Computed values

DFT (r2SCAN) gives the (100) surface of MgPbS2 (C2/m) (22.5 Å film) a computed smallest valence-to-conduction band gap at the same k-point of 1.937 eV.

DFT (r2SCAN) predicts that the Cl_Te defect in a sheet of Sc2PTe2 (dopant: Cl, 7.14%) has a thickness excluding van der Waals radii of 6.853 Å, a mean dopant-site bond length (CN = 3) of 2.592 Å and a relative change in area per atom of 0.152 %.